Computed values

| crystal | space group | system | method | remark | result |
|---|---|---|---|---|---|
| tetragonal Zr<sub>2</sub>Ni<sub>2</sub>Sn | P4<sub>2</sub>/mnm | (100) slab, 14.0-Å-thick slab | r2SCAN+rVV10 | - | density of states within about 0.2 eV of the Fermi energy 0.642 states/eV per atom |
| tetragonal ScTi<sub>2</sub>PtN | I4/mcm | (100) slab, 5.7-Å-thick slab | HISS | - | density of states within about 0.2 eV of the Fermi energy 0.335 states/eV per atom |
| tetragonal BaAuIn<sub>2</sub>Ge | I4mm | (100) slab, 9.3-Å-thick slab | r2SCAN+SOC | - | density of states within about 0.2 eV of the Fermi energy 0.617 states/eV per atom |
| trigonal Cu<sub>2</sub>HfP<sub>2</sub> | P-3m1 | (10-11) slab, 8.6-Å-thick slab | MS-PBEl | - | density of states within about 0.2 eV of the Fermi energy 0.400 states/eV per atom |
| FeCoPI | Pmm2 | sheet, 1 layer | rev-vdW-DF2 | - | density of states within about 0.2 eV of the Fermi energy 0.615 states/eV per atom |
| tetragonal Co<sub>3</sub>CuAl<sub>2</sub> | P4mm | - | DFT-r2SCAN | - | density of states within about 0.2 eV of the Fermi energy 0.682 states/eV per atom; near-E<sub>F</sub> spin polarization -46.79 %; maximum local spin moment 1.737 μB |
| tetragonal PtGaSi | P4/nmm | (100) slab, 10.2-Å-thick slab | r2SCAN+rVV10 | doubtful | density of states within about 0.2 eV of the Fermi energy 0.401 states/eV per atom |
| tetragonal Mg<sub>7</sub>InSn<sub>2</sub> | I4/mmm | (100) slab, 7.2-Å-thick slab | DFT-HSE06 | - | density of states within about 0.2 eV of the Fermi energy 0.254 states/eV per atom |